Simulation summary

monoclinic CoCu6Ni6Rh (Pm); r2SCAN; density of states within about 0.4 eV of the Fermi energy: 0.817 states/eV per atom; spin polarisation near the Fermi level: -58.48 %; largest atomic spin magnetic moment: 1.970 μ_B; enthalpy of mixing ΔH_mix from the R3m end members CoNi3Cu3 and RhNi3Cu3: -4.377 meV/atom
rhombohedral TiZn6 (R-3m); SevenNet-0 (machine-learned potential); elastic stiffness constant C44: 7.66 GPa; Poisson's ratio from the Hill-averaged bulk and shear moduli: 0.395; longitudinal wave velocity of the polycrystalline aggregate: 3.597 km s⁻¹; transverse elastic wave velocity in the polycrystal: 1.501 km s⁻¹; θD from the mean sound velocity: 202.4 K
tetragonal Fe4Pd4Rh (I4/mmm), neutral Pd vacancy, 27-site supercell, all Δμ = 0 relative to the elemental phases; PBEsol; ΔEf: 1.93 eV
PrC3O6H3 (R3m); EV93; largest atomic spin magnetic moment: 1.877 μ_B